crystal & system & functional & remark & result \\
\hline
unsupported 7-cation-layer Hf0.5Zr0.5O2 (110) slab cleaved from the monoclinic P21/c phase & Hf and Zr in alternate planes, bare & r2SCAN+rVV10 & the same calculation in HSE06 missed its lab check; the k-mesh can miss a band edge & bulk-based ionization potential (IP) of the surface with higher E_vac 6.28 eV; ionisation energy from the bulk band edge (face with the lower vacuum level) 6.14 eV \\
a free-standing (010) film of 4 cation layers cut from non-polar orthorhombic (Pbcn) ZrO2 & indexed on a 5.0 × 5.6 × 5.2 Å cell, bare & r2SCAN+rVV10 & the same calculation in HSE06 missed its lab check; the Pbcn crystal isn't quite a minimum; it may have no barrier to the lower form; only metastable; the k-mesh can miss a band edge & ionization energy from the bulk VBM averaged over both surfaces 5.19 eV \\
a free-standing (001) film of 6 cation layers cut from antipolar orthorhombic (Pbca) HfO2 & indexed on a 10.0 × 5.2 × 5.0 Å cell, with 2 × (O replaced by 2 F) on each face per 52 Å² cell & one-shot HSE06 on r2SCAN+rVV10 orbitals and geometries & this method missed its lab check; the k-mesh can miss a band edge & ionization energy from the bulk VBM averaged over both surfaces 9.91 eV \\